Q: What does rVV10 give for BiSbTe₅ [Cm]?
A: The average distance from Sb to its 3 nearest neighbors is 2.968 Å and the average distance from Bi to its 3 nearest neighbors is 3.048 Å.

Task: estimate the DFT-HSE06 result for Cd2SnGeP4 [I-4] (+3.6% biaxial strain in the (100) plane, other dimensions held).
Answer: computed E_g 0.97 eV